DFT results

At the DFT-r2SCAN level, NbH (I4/mmm) (remark: without LO-TO splitting) shows a highest phonon wavenumber at q = 0 (without LO–TO splitting) of 1699 1/cm.

At the DFT (LDA) level, PbMgS2 (P3m1) (remark: without LO-TO splitting) shows a highest phonon wavenumber at q = 0 (without LO–TO splitting) of 335 1/cm.